r2SCAN predicts that tetragonal Mo4 Ta5 W1 in P4/mmm has a Ta 5d contribution to N(E_F) in states per eV per Ta atom of 0.41, a W 5d contribution to N(E_F) in states per eV per W atom of 0.65 and a Mo 4d contribution to N(E_F) in states per eV per Mo atom of 0.63. r2SCAN gives Sr2Pd3Zn5 in Ibam a lightness in the CIE L*a*b* color space of 88, a color coordinate a* of -2, a CIELAB b* of 10 and a C* (CIELAB color) of 10. r2SCAN+rVV10 gives orthorhombic Sb2 Sr1 Zn1 in Pnma a plasma energy ħω_p of 0.75 eV, a square root of the mean-square Fermi velocity of 3.41 ×10⁵ m/s, a figure of merit ρ_0λ of 347 ×10⁻¹⁶ Ω m², a lowest free-carrier plasma energy of 0.60 eV, a maximum plasma frequency of 0.88 eV and a ρλ along the most favorable axis of 308 ×10⁻¹⁶ Ω m². HSE06 gives spinel Y2CdSe4 a calculated direct gap E_g^dir of 1.48 eV, a calculated fundamental gap including spin–orbit effects of 1.33 eV and a calculated direct band gap with SOC of 1.33 eV. r2SCAN gives Mg2Rh4AlSn in P4/mmm an elastic stiffness C11 of 300 GPa, an elastic stiffness C12 of 95.0 GPa, an elastic stiffness C13 of 112 GPa, an elastic stiffness C33 of 290 GPa, an elastic stiffness C44 of 102 GPa and an elastic stiffness C66 of 89.5 GPa. r2SCAN shifted to the HSE06 gap predicts that rhombohedral C4 Ca1 Cd3 O12 in R32 has a RI (long-wavelength limit) of 1.69, an ion-clamped dielectric constant of 2.87, an index of refraction n for 589 nm light of 1.71, a long-wavelength refractive-index anisotropy of 0.177, a refractive-index anisotropy at 589 nm of 0.187 and an Abbe number V_d of 55. r2SCAN predicts that trigonal Cl1 H3 Pu2 in P-3m1 has a DOS at the Fermi level (SOC included) of 0.66 per eV per atom. HSE06 gives monoclinic Ca1 Ga2 O6 V1 in C2/c a maximum absolute local magnetic moment on V (atomic-sphere integration) of 0.74 μB.